First-principles data

| Crystal | Space group | Case | Method | Remark | Result |
|---|---|---|---|---|---|
| monoclinic HfO2 | P21/c | Si on Hf's site next to W on Hf's site, net spin 1 μB at charge -1 and 2 μB at charge -2, in a metastable form at charge -2 | r²SCAN | may be a broken-symmetry spin state; such values missed their lab check | ΔE$_{rel}$ at q = -1, initial geometry q = -2 1.02 eV; Huang–Rhys S of the final charge state -1 after a vertical transition at the geometry of charge state -2 19; ħΩ (charge -1, -1/-2 configuration coordinate) 46 meV; ΔE$_{rel}$ at q = -2, initial geometry q = -1 0.78 eV; Huang–Rhys S of the final charge state -2 after a vertical transition at the geometry of charge state -1 16; ħΩ (charge -2, -1/-2 configuration coordinate) 40 meV |
| 4H-silicon carbide | - | Zn$_{Si}$, h configuration on the Si sublattice, M(q = +1) = 3 μ_B, M(q = 0) = 2 μ_B | HSE | the spin is unsure; such values missed their lab check | ΔE$_{rel}$ at q = +1, initial geometry q = 0 0.27 eV; Huang–Rhys S of the final charge state +1 after a vertical transition at the geometry of charge state 0 5.0; ħΩ (charge +1, +1/0 configuration coordinate) 43 meV; ΔE$_{rel}$ at q = 0, initial geometry q = +1 0.32 eV; Huang–Rhys S of the final charge state 0 after a vertical transition at the geometry of charge state +1 5.4; ħΩ (charge 0, +1/0 configuration coordinate) 50 meV |
| zinc blende gallium arsenide | - | Se$_{As}$-V$_{As}$ pair, spin magnetic moments of 0 and 1 μB in charge states 0 and -1, respectively | HSE | one charge is never the lowest (negative U); the same atoms are lower as another defect; it has rearranged away from the named sites; such values missed their lab check | ΔE$_{rel}$ at q = 0, initial geometry q = -1 0.58 eV; ΔE$_{rel}$ at q = -1, initial geometry q = 0 0.72 eV |
| wurtzite GaN | P63mc | B on Ga's site next to a vacancy of N, net spin 0 μB at charge +3 and 1 μB at charge +2 | HISS | one charge is never the lowest (negative U); such values missed their lab check | ΔE$_{rel}$ at q = +3, initial geometry q = +2 1.07 eV; Huang–Rhys S of the final charge state +3 after a vertical transition at the geometry of charge state +2 45; ħΩ (charge +3, +3/+2 configuration coordinate) 21 meV; ΔE$_{rel}$ at q = +2, initial geometry q = +3 1.10 eV; Huang–Rhys S of the final charge state +2 after a vertical transition at the geometry of charge state +3 43; ħΩ (charge +2, +3/+2 configuration coordinate) 23 meV |
| alpha-quartz silica | - | C$_{Si}$-V$_{O}$ pair, N↑ − N↓ equivalent to 0 μB at q = 0 and 1 μB at q = -1, higher-lying local minimum at q = -1 | r²SCAN | such values missed their lab check | ΔE$_{rel}$ at q = 0, initial geometry q = -1 2.10 eV |
| monoclinic zirconium dioxide | - | Pd$_{Zr}$, N↑ − N↓ equivalent to 1 μB at q = -1 and 0 μB at q = -2, higher-lying local minimum at q = -2 | DD-r2SCAN | a lower electronic state was found; such values missed their lab check | ΔE$_{rel}$ at q = -1, initial geometry q = -2 1.06 eV; Huang–Rhys S of the final charge state -1 after a vertical transition at the geometry of charge state -2 23; ħΩ (charge -1, -1/-2 configuration coordinate) 40 meV; ΔE$_{rel}$ at q = -2, initial geometry q = -1 1.07 eV; Huang–Rhys S of the final charge state -2 after a vertical transition at the geometry of charge state -1 25; ħΩ (charge -2, -1/-2 configuration coordinate) 37 meV |
| c-silicon | - | S$_{Si}$-Te$_{Si}$ pair, spin magnetic moments of 0 and 1 μB in charge states +2 and +1, respectively | HISS | such values missed their lab check | ΔE$_{rel}$ at q = +2, initial geometry q = +1 0.02 eV; Huang–Rhys S of the final charge state +2 after a vertical transition at the geometry of charge state +1 0.82; ħΩ (charge +2, +2/+1 configuration coordinate) 30 meV; ΔE$_{rel}$ at q = +1, initial geometry q = +2 0.02 eV; Huang–Rhys S of the final charge state +1 after a vertical transition at the geometry of charge state +2 0.76; ħΩ (charge +1, +2/+1 configuration coordinate) 28 meV |
| ordered Hf$_{0.5}$Zr$_{0.5}$O$_{2}$ | Pc | C$_{O}$-H$_{i}$ pair, O site, CN = 2 Hf + 1 Zr, ⟨d⟩ = 2.11 Å, M = 1 μB (q = +2) and 0 μB (q = +1), metastable geometry for q = +1 | HISS | it has rearranged away from the named sites; one charge is never the lowest (negative U); such values missed their lab check | ΔE$_{rel}$ at q = +2, initial geometry q = +1 1.18 eV; Huang–Rhys S of the final charge state +2 after a vertical transition at the geometry of charge state +1 24; ħΩ (charge +2, +2/+1 configuration coordinate) 43 meV; ΔE$_{rel}$ at q = +1, initial geometry q = +2 1.17 eV; Huang–Rhys S of the final charge state +1 after a vertical transition at the geometry of charge state +2 26; ħΩ (charge +1, +2/+1 configuration coordinate) 39 meV |
| diamond-cubic germanium | Fd-3m | Ru$_{Ge}$ | DD-RSH-CAM | an unsure finite-size correction; unreliable, as a larger cell changes the relaxation energy greatly; this method missed its lab check on levels | relaxation energy E$_{rel}$ (hole capture, initial charge -1) 0.23 eV |
| beta-silicon nitride | - | Ti$_{Si}$-V$_{N}$ pair, N site, CN = 3 (Si), d$_{avg}$ = 1.74 Å, M = 0 μB (q = -1), 1 μB (q = -2), metastable at q = -1 | DD-r2SCAN | such values missed their lab check | ΔE$_{rel}$ at q = -1, initial geometry q = -2 0.64 eV; Huang–Rhys S of the final charge state -1 after a vertical transition at the geometry of charge state -2 8.2; ħΩ (charge -1, -1/-2 configuration coordinate) 65 meV; ΔE$_{rel}$ at q = -2, initial geometry q = -1 0.63 eV; Huang–Rhys S of the final charge state -2 after a vertical transition at the geometry of charge state -1 8.3; ħΩ (charge -2, -1/-2 configuration coordinate) 63 meV |
| 2H-tungsten disulfide | - | H$_{i}$, N↑ − N↓ equivalent to 0 μB at q = +1 and 1 μB at q = 0, higher-lying local minimum at q = +1 | HSE | such values missed their lab check | ΔE$_{rel}$ at q = +1, initial geometry q = 0 0.70 eV |
| cubic Y2O3 | Ia-3 | Ti on Y's site, on the Y site with 6 O neighbours at a mean 2.28 Å, net spin 1 μB at charge +2 and 0 μB at charge +1, in a metastable form at charge +1 | HSE | from an extrapolated curve; such values missed their lab check | ΔE$_{rel}$ at q = +2, initial geometry q = +1 1.16 eV; Huang–Rhys S of the final charge state +2 after a vertical transition at the geometry of charge state +1 34 |
| IGZO | P2/m | Hf$_{In}$-O$_{i}$ pair, cation-ordered model, 6-fold O-coordinated In site, mean neighbour distance 2.19 Å, spin moment 0 μB at charge +1 and 1 μB at charge 0, higher-energy local minimum at charge +1 | DD-r2SCAN | a lower electronic state was found; one charge is never the lowest (negative U); such values missed their lab check | ΔE$_{rel}$ at q = +1, initial geometry q = 0 2.78 eV; Huang–Rhys S of the final charge state +1 after a vertical transition at the geometry of charge state 0 52; ħΩ (charge +1, +1/0 configuration coordinate) 52 meV; ħΩ (charge 0, +1/0 configuration coordinate) 35 meV |
| cubic indium(III) oxide | - | C$_{O}$-H$_{i}$ pair, N↑ − N↓ equivalent to 0 μB at q = +3 and 1 μB at q = +2, higher-lying local minimum at q = +3 | r²SCAN | it has rearranged away from the named sites; one charge is never the lowest (negative U); such values missed their lab check | ΔE$_{rel}$ at q = +3, initial geometry q = +2 0.92 eV; Huang–Rhys S of the final charge state +3 after a vertical transition at the geometry of charge state +2 36; ħΩ (charge +3, +3/+2 configuration coordinate) 22 meV; ħΩ (charge +2, +3/+2 configuration coordinate) 27 meV |
| zinc-blende CdTe | F-43m | Re on Cd's site, net spin 0 μB at charge +1 and 1 μB at charge 0, in a metastable form at charge 0 | r²SCAN | a lower electronic state was found; such values missed their lab check | ΔE$_{rel}$ at q = +1, initial geometry q = 0 0.21 eV; Huang–Rhys S of the final charge state +1 after a vertical transition at the geometry of charge state 0 21; ħΩ (charge +1, +1/0 configuration coordinate) 9 meV; ΔE$_{rel}$ at q = 0, initial geometry q = +1 0.19 eV; Huang–Rhys S of the final charge state 0 after a vertical transition at the geometry of charge state +1 20; ħΩ (charge 0, +1/0 configuration coordinate) 9 meV |
| monoclinic gallium(III) oxide | - | Au$_{Ga}$, Ga site surrounded by 6 O atoms averaging 2.00 Å away, m$_{tot}$(q = +1) = 1 μB, m$_{tot}$(q = 0) = 0 μB | DD-r2SCAN | such values missed their lab check | ΔE$_{rel}$ at q = +1, initial geometry q = 0 1.15 eV; Huang–Rhys S of the final charge state +1 after a vertical transition at the geometry of charge state 0 25; ħΩ (charge +1, +1/0 configuration coordinate) 39 meV; ΔE$_{rel}$ at q = 0, initial geometry q = +1 1.29 eV; Huang–Rhys S of the final charge state 0 after a vertical transition at the geometry of charge state +1 32; ħΩ (charge 0, +1/0 configuration coordinate) 35 meV |
| wurtzite zinc oxide | P6$_{3}$mc | Sn$_{Zn}$, spin magnetic moments of 0 and 1 μB in charge states +2 and +1, respectively | r²SCAN | one charge would lose its carrier to a band; depends on the cell's size; such values missed their lab check | ΔE$_{rel}$ at q = +2, initial geometry q = +1 0.33 eV; Huang–Rhys S of the final charge state +2 after a vertical transition at the geometry of charge state +1 6.1; ħΩ (charge +2, +2/+1 configuration coordinate) 40 meV; ħΩ (charge +1, +2/+1 configuration coordinate) 26 meV; emission FWHM at 0 K for hole capture in charge state +1 0.35 eV |
| α-Al2O3 | R-3c | C on Al's site, net spin 1 μB at charge -2 and 2 μB at charge -3 | r²SCAN | one charge is never the lowest (negative U); the spin is unsure; such values missed their lab check | ΔE$_{rel}$ at q = -2, initial geometry q = -3 1.40 eV; Huang–Rhys S of the final charge state -2 after a vertical transition at the geometry of charge state -3 24; ħΩ (charge -2, -2/-3 configuration coordinate) 50 meV; ΔE$_{rel}$ at q = -3, initial geometry q = -2 1.80 eV; Huang–Rhys S of the final charge state -3 after a vertical transition at the geometry of charge state -2 24; ħΩ (charge -3, -2/-3 configuration coordinate) 69 meV |